## one Bi atom on free-standing monolayer 1H-MoS2 with a 21.8° tilt boundary of pentagons and heptagons, with S-S bonds, at the transition state for passing through
r²SCAN+rVV10 results
remark: the spin state depends on the k-mesh
Hirshfeld-partitioned spin magnetization on Bi: 0.06 μ_B
total magnetisation: 3 μ_B